DFT results

| Compound | Space group | Theory | Remark | Mixing energy relative to CaMoO₄ and PbMoO₄ in the I41/a structure [meV/atom] |
|---|---|---|---|---|
| tetragonal CaPbMo₂O₈ | I4̄ | MS2 | doubtful: it includes the strain energy of another functional's geometry | 7.745 |